With PBE, we obtain for a substitutional vanadium impurity at the Si site (site 1 of 2) in rhombohedral MgZnSi$_2$O$_6$ [R3] (x_V = 25%) a net magnetic moment of the simulation cell (spin only) of 1 μ_B and a max. atomic spin moment m$_s$ of 1.065 μ_B.
Calculations on the neutral Ga vacancy (site 2 of 2) in monoclinic Sc$_3$InGa$_2$N$_6$ [Cm] (24-atom supercell) with RPBE yield a theoretical maximum gap around the Fermi energy of 1.552 eV and a theoretical energy gap between occupied and unoccupied states of 0.000 eV.
Calculations on the (11$\bar{2}$0) trigonal CaBe$_2$As$_2$ surface [P$\bar{3}$m1] (7.7 Å slab) with r2SCAN yield a surface energy per unit area of 0.70 J/m^2.
With revPBE, we obtain for the (010) orthorhombic Hf$_3$CN$_2$ surface [Immm] (9.1 Å slab) (remark: doubtful: it includes the strain energy of another functional's geometry) a surface energy per unit area of 1.38 J/m^2.
With PBE, we obtain for orthorhombic Zn$_5$S$_3$SeTe [Imm2] a ΔE$_f$ of -0.68 eV per atom.
With WC, we obtain for the (001) rock salt HfN surface [Fm$\bar{3}$m] (6.8 Å slab) (remark: doubtful: it includes the strain energy of another functional's geometry) a surface energy per unit area of 1.70 J/m^2.
With r2SCAN+rVV10, we obtain for a 2D sheet of monoclinic SnSSe [Cm] (2-layer slab) a direction-averaged hole mass m$_h$ (harmonic mean) of 0.367 m_0.
Calculations on a substitutional C impurity at the N site (next to 1 Ge) in trigonal CdGeN$_2$ [P3m1] (x_C = 5.56%) with PBE yield a DOS within ~0.4 eV of E$_F$ of 0.163 states/eV per atom.
With r2SCAN, we obtain for the (100) tetragonal ThGaSi surface [I$\bar{4}$m2] (4.2 Å slab) (remark: doubtful) a DOS within ~0.2 eV of E$_F$ of 0.256 states/eV per atom.
Calculations on the (11$\bar{2}$0) trigonal MgCdZnTe$_3$ surface [P3m1] (6.8 Å slab) with PBE0@PBE yield a theoretical lowest direct band-gap energy E$_{dir}$ of 3.246 eV.
With r2SCAN, we obtain for a neutral Sb-on-Ge antisite (site 2 of 2) in Ge2Sb2Te5 [Cm] (36-atom cell, from the pure elements) (remark: doubtful: it includes the strain energy of another functional's geometry) a defect formation enthalpy ΔH$_f$ of 0.02 eV.
Calculations on a substitutional O impurity at the P site in cubic B$_4$P$_3$N [P$\bar{4}$3m] (1 out of 12) with PBE yield an a of 4.308 Å, an average distance from the impurity site to the 4 nearest atoms of 1.886 Å and a per-atom volume change ΔV/V$_0$ of -2.137 %.
With PBE, we obtain for a (001) surface slab of Mg$_2$ZnO$_3$ (≈9-Å-thick layer, film plane {110} in the underlying cubic frame, outermost Mg exchanged for Cu) a WF of 5.69 eV.
Calculations on a (100) surface slab of SnSb (thickness ≈ 15 Å, Si substituted for the outermost Sn) with PBE yield a theoretical band gap of 0.00 eV.
With PET-MAD-S 1.6 (machine-learned potential), we obtain for the (001) orthorhombic BiPO$_4$ surface [Cmcm] (10.8 Å slab) a surface energy per unit area of 0.41 J/m^2.
With revPBE, we obtain for a neutral interstitial B atom in tetragonal Li$_2$PbIn [P4/mmm] (32-atom supercell) a DOS within ~0.4 eV of E$_F$ of 0.332 states/eV per atom.
Calculations on the (11-20) surface of GeSnC2 [R3m] (6.8 Å film) with PBE yield a WF of 4.24 eV.
With PBE, we obtain for the neutral Pd vacancy in tetragonal PdNiGe [P4/nmm] (24 atoms per supercell, pure elements as reference) (remark: doubtful: it includes the strain energy of another functional's geometry) a defect formation enthalpy ΔH$_f$ of 1.06 eV.
Calculations on a substitutional C impurity at the N site in cubic Ge$_3$N$_4$ [I$\bar{4}$3d] (1 out of 16) with PBEsol yield an a of 6.832 Å, an average distance from the impurity site to the 3 nearest atoms of 1.900 Å and a per-atom volume change ΔV/V$_0$ of 1.048 %.
Calculations on the (11$\bar{2}$0) rhombohedral GeSi$_3$ surface [R3m] (film thickness: 5.8 Å, termination: H) with SevenNet-l3i5 (machine-learned potential) yield a surface energy γ relative to the bulk crystal and gas-phase H$_2$ of 0.211 J/m^2.
With PBE, we obtain for the (001) orthorhombic Mg$_3$Zn$_2$O$_5$ surface [Immm] (22.7 Å slab) an ionisation energy of 5.72 eV.
Calculations on neutral interstitial Ta in monoclinic LaLuTa$_2$O$_8$ [C2] (24-atom supercell) with PBEsol yield a largest displacement of a host atom of 0.335 Å.
With PBEsol, we obtain for RuCuAl4 [P21/m] a V/N of 16.0 Å3/atom.
Calculations on the (11$\bar{2}$0) rhombohedral AlBAsSb surface [R3m] (3.9 Å slab) with PBE yield an electron affinity of 4.00 eV.